{"formula": "shorted FeCAP made of (001)-oriented Pca21 Hf0.5Zr0.5O2 and W(110) electrodes", "case": "8 cation planes thick, ordered alloy, bcc W strained to fit the film, abrupt single-domain model, polarization counted from cubic fluorite, polarized from bottom to top, with one added O atom between cation planes 1 and 2 from the bottom, one per 79 Å², neutral cell", "xc": "PBEsol with a finer k-mesh on r²SCAN+rVV10 geometries", "remark": "not checked against measurements", "uncorrected formation energy of the extra O referenced to O2 at 0 K [eV]": -0.95}